DFT results

formula & symmetry & method & formation energy [eV per atom] \\
\hline
TaCrIr6 & P4/mmm & GGA-PBEsol & -0.4 \\